DFT results

When the (10-10) surface of Fe5Sn (space group P-3m1) (3.5 Å film) is calculated with PBEsol+DMFT, the largest lasting moment of a d shell in the paramagnet is 2.710 μB and the largest instantaneous moment of a d shell is 2.842 μB.

When Sn4TlZn3Ba2 (space group P-4m2, #115) is calculated with r²SCAN+SOC (remark: doubtful), the density of states within about 0.4 eV of the Fermi level is 0.245 states/eV per atom.

When a (100)-oriented surface of Na2RbSbO4 (space group I-42m, #121) (14.9 Å film) is calculated with HSE12s, the calculated smallest direct gap is 4.401 eV.

When a neutral Fe vacancy in SrFe2PAs (space group I4mm) (25-atom cell, from the pure elements) is calculated with PBEsol, the formation energy is 1.2 eV.